Computed values

HSE06 gives interstitial-type H defect near the boundary of non-crystalline HfO2 on non-crystalline Al2O3 (depth of 1.0 Å in amorphous Al2O3 from interface 1, 1 O neighbor(s) in charge state +1, 1 Al and 1 Hf neighbor(s) in charge state -1) (remark: one site in one model; this method missed its lab check) a transition level above valence band of amorphous HfO2 (+1/-1) of 3.73 eV, a transition level below conduction band of amorphous HfO2 (+1/-1) of 1.82 eV, a transition level above valence band of amorphous Al2O3 (+1/-1) of 3.85 eV and a transition level below conduction band of amorphous Al2O3 (+1/-1) of 1.59 eV.

TASK predicts that O-deficient site (V_O) with added N close to the a-HfO2/a-SiO2 interface (0.3 Å from interface 1 on the amorphous HfO2 side) (remark: one site in one model; the glass itself may hold the carrier; the same calculation in HSE06 missed its lab check) has a transition level above valence band of amorphous HfO2 (+2/+1) of 0.26 eV and a transition level above valence band of amorphous HfO2 (+1/-1) of 0.89 eV.